| formula | system | theory | remark | ETS relative to the separated reactants [eV] | activation barrier from the adsorbed state [eV] |
|---|---|---|---|---|---|
| amorphous SiO2 with 4.1 OH/nm² | reaction [C6H4N3]* + MoO2Cl2 → Cl* + [C6H4N3]MoO2Cl at a full inhibitor layer of benzotriazole (bound by benzotriazole + OH* → C6H4N3* + H2O; 2.1 per nm²), slab cell with a surface area of 1.45 nm² | rev-vdW-DF2//r²SCAN+rVV10 | not checked against measurements; an unconfirmed saddle; one patch of a glass that a learned potential made; the slab has a lower form | 0.47 | 1.40 |